Computed values

DFT (r2SCAN) gives orthorhombic strontium iridium germanide Sr2Ir3Ge5 (Ibam) an Im ε_inter at ħω = 3 eV of 11 and an Im ε_inter at ħω = 5 eV of 10.